DFT results

Calculations on CuV2O6 [P-1] with DFT-r2SCAN yield a G-modulus of 30 GPa and a modulus of elasticity in tension of 72 GPa.